{"compound": "Li2HfBr6", "space_group": "P-31m", "system": "neutral V_Br defect, 27-atom cell", "method": "optB88-vdW", "total magnetic moment per cell [Bohr magnetons]": 1, "maximum atom-resolved spin moment [Bohr magnetons]": 0.304}
{"compound": "Na2AgTlF6", "space_group": "R3", "system": "Pb_Tl defect, 1 in 4", "method": "r²SCAN+rVV10", "total magnetic moment per cell [Bohr magnetons]": 1, "maximum atom-resolved spin moment [Bohr magnetons]": 0.211}
{"compound": "fergusonite lutetium tantalate", "space_group": "C2/c", "system": "Re_Lu defect, 1 in 4", "method": "GGA-PBEsol", "total magnetic moment per cell [Bohr magnetons]": 2, "maximum atom-resolved spin moment [Bohr magnetons]": 1.145}
{"compound": "Ti2Cl3I3", "space_group": "Amm2", "system": "Sn_Ti defect, 1 in 8", "method": "SOGGA", "remark": "doubtful: the moment doesn't fit the electron count, so bands are partly filled on this k-mesh", "total magnetic moment per cell [Bohr magnetons]": 2.501, "maximum atom-resolved spin moment [Bohr magnetons]": 0.686}